When antisite Se on the Cd sublattice (SeCd) in Be2CdSe3 in Fdd2, no. 43 is calculated with HSE06 hybrid DFT, the (2+/+) charge transition level above the VBM is 0.21 eV, the (2+/+) charge transition level below the CBM is 3.13 eV, the (+/0) charge transition level above the VBM is 0.61 eV, the (+/0) charge transition level below the CBM is 2.73 eV, the (0/2-) charge transition level above the VBM is 1.79 eV and the (0/2-) charge transition level below the CBM is 1.56 eV.

We ran HSE06 hybrid DFT on the (010) surface of BaIr2Si9 in C2/c (ending in half a plane of Si over Ba, from the bulk band edges) and found that its EA is 4.2 eV.

We ran r2SCAN meta-GGA on the (021) surface of B6Nb5 in Cmmm, no. 65 (outermost layer Nb, subsurface Nb, Nb and B) and found that its work function φ is 3.5 eV.

When diffusion of interstitial P in 3C-CSi (q = +3) is calculated with r2SCAN meta-GGA (remark: In r2SCAN a form with the displaced host atom further from the guest, or the host further rearranged, lies up to 0.5 eV below the lowest compact form; this method missed its lab check), the 3D migration barrier is 1.73 eV.